With r²SCAN+rVV10, we obtain for Sr3BiP (space group P2_1/c, monoclinic) a calculated Eg^dir of 0.84 eV and a calculated SOC-corrected band gap of 0.58 eV.
Calculations on C18H14ClNO3 (space group P2_1, monoclinic) with r²SCAN+rVV10 yield an energy separation between the two highest valence bands of 0.09 eV.
With r2SCAN meta-GGA, we obtain for Ti2Nb3Sn2 (space group C2/m, monoclinic) a small-sphere absorption in water over the 400–700 nm range of 12 μm²/μm³ and a small-sphere absorption in water over the 700–1350 nm range of 4.2 μm²/μm³.
Calculations on VCoRhZn (space group P4mm) with r2SCAN meta-GGA yield a reflectivity for light of wavelength 450 nm of 59 %, a reflectivity for light of wavelength 550 nm of 56 %, a reflectivity for light of wavelength 633 nm of 57 % and a reflectivity for light of wavelength 650 nm of 57 %.